DFT results

Ir<sub>2</sub>ScSi<sub>2</sub> (I4/mmm) / G0W0 from r2SCAN / excited-electron lifetime at 2 eV from one-shot GW: 6.4 fs / electron inelastic mean free path λ at 2 eV in the G0W0 approximation: 1.5 nm / electron inelastic mean free path λ at 5 eV in the G0W0 approximation: 0.9 nm / G0W0 quasiparticle lifetime of holes 2 eV below the Fermi level: 12.8 fs / hole IMFP at 2 eV (G0W0): 5.0 nm